Calculated properties

Crystal; Symmetry; Functional; Result; lab value
CrCoN₂; P4̄m2; DFT-PBEsol; E_form -0.34 eV atom⁻¹; -
tetragonal GeO₂; -; DFT-r2SCAN; "ρ 6.22 g/cm3; formation energy with respect to competing phases -472 meV atom⁻¹; cohesive energy 5.00 eV atom⁻¹"; density = 6.279 g/cm³ (rutile structure, 298 K), cohesive energy = 340.9 kcal/mol (rutile)
Fe₂HfLa; I4/mmm; DFT-r2SCAN; E_form 0.07 eV atom⁻¹; -
La2Tc3O9; Imma; DFT-HSE06; "maximum atomic magnetic moment μ_max 1.57 μ_B; spontaneous magnetization 0.00 T; energy by which FM order is favored over the best competing order -242 meV per magnetic atom"; -